DFT results

According to r2SCAN, monoclinic AgAs₂O₆ (#15) has an E(VB) − E(VB−1) in the spin channel of the valence-band maximum of 0.00 eV.

According to r²SCAN+rVV10, tetragonal SrSnSb (#129) has a volume of 34.1 Å³ per atom.